Simulation summary

orthorhombic CsScTe$_2$ (Ama2, orthorhombic) by DFT-HSE06 => calculated E$_{gap}$ 2.32 eV
tetragonal CoNiGa$_2$ (P4/mmm, tetragonal) by r2SCAN+SOC => calculated E$_{gap}$ 0.00 eV
rhombohedral KBrCl$_2$ (R$\bar{3}$m, rhombohedral) by DFT-HSE06 => calculated E$_{gap}$ 3.62 eV
zinc-blende beryllium selenide (F$\bar{4}$3m, cubic) by DFT-r2SCAN => calculated E$_{gap}$ 3.12 eV [observed: band gap = 4.2 eV]
monoclinic Na$_2$N$_2$Cl (C2/m, monoclinic) by HSE12s => calculated E$_{gap}$ 0.00 eV
tetragonal Y$_6$Ru$_4$AgAu (I4/mmm, tetragonal) by DFT (LDA) => calculated E$_{gap}$ 0.00 eV
cubic BaNa$_2$Mg (Fm$\bar{3}$m, cubic) by DFT-r2SCAN => calculated E$_{gap}$ 0.00 eV
monoclinic ScSeF (C2/m, monoclinic), ε$_{biax}$ = +1.5% in the (001) plane by GW (G0W0@r2SCAN) => calculated E$_{gap}$ 3.37 eV
orthorhombic Hf$_2$Ti$_2$CN$_3$ (Pmmm, orthorhombic) by PBEsol+DMFT => calculated E$_{gap}$ 0.00 eV
beta-germanium nitride (P6$_3$/m, hexagonal) by OFR2 => calculated E$_{gap}$ 2.01 eV
orthorhombic Mo$_2$B$_3$ (Imm2, orthorhombic) by DFT-PBEsol => calculated E$_{gap}$ 0.00 eV
orthorhombic Ta$_2$Al$_3$Si (Fmmm, orthorhombic) by DFT-r2SCAN => calculated E$_{gap}$ 0.00 eV
Li2CaCl2Br2 (Cmmm) by DFT-HSE06 => calculated E$_{gap}$ 6.00 eV
trigonal AuSnBi (P3m1, trigonal) by v2-sregTM => calculated E$_{gap}$ 0.00 eV
orthorhombic WCoPt (Imm2, orthorhombic), -2% axial strain in the [010] direction by DFT (LDA) => calculated E$_{gap}$ 0.00 eV
triclinic TaWNb$_8$ (P$\bar{1}$, triclinic) by DFT-PBEsol => calculated E$_{gap}$ 0.00 eV
tetragonal Ba$_4$SbTe$_2$Cl (I4/mmm, tetragonal) by r2SCAN+D4 => calculated E$_{gap}$ 0.86 eV
tetragonal strontium sulfate (I4$_1$/amd, tetragonal), using the CaSO$_4$ cell parameters by DFT-r2SCAN => calculated E$_{gap}$ 7.34 eV
KTlSi (P-6m2) by DFT-PBEsol => calculated E$_{gap}$ 0.00 eV
monoclinic Cs$_2$PbZn$_2$Te$_4$ (C2/m, monoclinic) by M11 => calculated E$_{gap}$ 5.93 eV
Ni3Co4Ge2 (P-3m1) by DFT-HSE06 => calculated E$_{gap}$ 0.00 eV
trigonal InGa$_4$AlP$_6$ (P3m1, trigonal) by DFT-HSE06 => calculated E$_{gap}$ 1.81 eV
hexagonal Ti$_2$TaB$_6$ (P6/mmm, hexagonal) by DFT-HSE06 => calculated E$_{gap}$ 0.00 eV
In4NAs3 (Amm2), on the lattice of In4NP3 by MS2 => calculated E$_{gap}$ 0.00 eV